Computed values

amorphous oxide with a metal composition of In:Ga:Zn = 3:1:2, Zn atom (bonded to 4 O; 2.51 Å from the defect) at interstitial H (charge +1; as a hydroxyl; nearest metals Zn at 2.5 Å, In at 2.5 Å, In at 2.8 Å, In at 2.9 Å and Ga at 2.9 Å) | r2SCAN meta-GGA (remark: such values missed their lab check; a learned potential made the glass) | quadrupole coupling C_Q of ⁶⁷Zn: 31.3 MHz | field-gradient asymmetry η: 0.38
a-InZnO (In:Zn = 1:3), Zn atom (bonded to 4 O at 1.92 to 2.05 Å), no defects, quench #6 | HSE06 on r2SCAN geometries (remark: such values missed their lab check; a learned potential made the glass) | quadrupole coupling C_Q of ⁶⁷Zn: -18.1 MHz
amorphous oxide with a metal composition of In:Ga:Zn = 1:3:6, Zn atom (bonded to 4 O; to 5 O without the defect; 2.31 Å from the defect) at an O vacancy (charge 0; the missing O was bonded to 2 Ga and 2 Zn; nearest metals Ga at 1.5 Å, Zn at 1.6 Å, Zn at 2.3 Å, Ga at 2.7 Å and Ga at 3.5 Å) | LAK on r2SCAN geometries (remark: such values missed their lab check; a learned potential made the glass) | quadrupole coupling C_Q of ⁶⁷Zn: -20.7 MHz
amorphous In-Ga-Zn oxide (In:Ga:Zn = 1:1:2), Zn atom (bonded to 4 O at 1.83 to 2.34 Å), defect-free, quenched sample 7 | HSE06 on r2SCAN geometries (remark: such values missed their lab check; a learned potential made the glass) | quadrupole coupling C_Q of ⁶⁷Zn: 42.9 MHz
amorphous oxide with a metal composition of In:Ga:Zn = 3:2:1, Zn atom (bonded to 5 O; 3.02 Å from the defect) at an O vacancy holding one H (charge -1; as H on metal; the missing O was bonded to 1 In, 1 Ga and 2 Zn; nearest metals Ga at 1.8 Å, Zn at 1.8 Å, In at 2.4 Å, Zn at 2.4 Å and Ga at 2.6 Å) | r2SCAN meta-GGA (remark: such values missed their lab check; a learned potential made the glass; it may ionize in a larger cell; metals trap two of the electrons, and in HSE06 such forms are almost never as stable as charge +1) | quadrupole coupling C_Q of ⁶⁷Zn: -8.5 MHz | field-gradient asymmetry η: 0.75
a-GaZnO (Ga:Zn = 1:2), Zn atom (bonded to 4 O at 1.91 to 2.13 Å), no defects, quench #7 | r2SCAN meta-GGA (remark: such values missed their lab check; a learned potential made the glass) | quadrupole coupling C_Q of ⁶⁷Zn: 17.8 MHz | field-gradient asymmetry η: 0.27
a-InZnO (In:Zn = 1:5), Zn atom (bonded to 4 O; 3.41 Å from the defect) at an O vacancy (charge +2; the missing O was bonded to 1 In and 3 Zn; nearest metals Zn at 2.4 Å, Zn at 2.5 Å, Zn at 2.7 Å, Zn at 3.1 Å and In at 3.1 Å) | r2SCAN meta-GGA (remark: such values missed their lab check; a learned potential made the glass; includes a lasting rearrangement of the glass) | quadrupole coupling C_Q of ⁶⁷Zn: 15.7 MHz | field-gradient asymmetry η: 0.79
amorphous In-Ga-Zn oxide (In:Ga:Zn = 1:3:2), Zn atom (bonded to 4 O; 3.99 Å from the defect) at an O vacancy (charge 0; the missing O was bonded to 1 In, 1 Ga and 2 Zn; nearest metals In at 1.5 Å, Zn at 1.8 Å, Ga at 2.0 Å, Zn at 2.5 Å and Ga at 3.6 Å) | HSE06 on r2SCAN geometries (remark: such values missed their lab check; a learned potential made the glass) | quadrupole coupling C_Q of ⁶⁷Zn: 26.5 MHz
a-InZnO (In:Zn = 1:2), Zn atom (bonded to 4 O at 1.90 to 2.15 Å), no defects, quench #5 | HSE06 on r2SCAN geometries (remark: such values missed their lab check; a learned potential made the glass) | quadrupole coupling C_Q of ⁶⁷Zn: 29.9 MHz
amorphous In-Ga-Zn oxide (In:Ga:Zn = 2:1:2), Zn atom (bonded to 4 O at 1.86 to 2.02 Å), defect-free, quenched sample 7 | r2SCAN meta-GGA (remark: such values missed their lab check; a learned potential made the glass) | quadrupole coupling C_Q of ⁶⁷Zn: 29.7 MHz | field-gradient asymmetry η: 0.18
amorphous oxide with a metal composition of In:Ga:Zn = 2:3:1, Zn atom (bonded to 5 O; 2.48 Å from the defect) at interstitial H (charge -1; as a hydroxyl; nearest metals Ga at 2.3 Å, Zn at 2.5 Å, In at 2.6 Å, Ga at 3.1 Å and In at 3.1 Å) | HSE06 on r2SCAN geometries (remark: such values missed their lab check; a learned potential made the glass; metals trap two of the electrons, and in HSE06 such forms are almost never as stable as charge +1; includes a lasting rearrangement of the glass) | quadrupole coupling C_Q of ⁶⁷Zn: 30.7 MHz
amorphous Ga-Zn oxide (Ga:Zn = 2:1), Zn atom (bonded to 4 O; 3.29 Å from the defect) at interstitial H (charge -1; as a hydroxyl; nearest metals Zn at 2.2 Å, Zn at 2.5 Å, Ga at 2.5 Å, Ga at 2.7 Å and Ga at 2.7 Å) | HSE06 on r2SCAN geometries (remark: such values missed their lab check; a learned potential made the glass; the structure isn't a minimum in HSE06; metals trap two of the electrons; includes a lasting rearrangement of the glass) | quadrupole coupling C_Q of ⁶⁷Zn: 20.7 MHz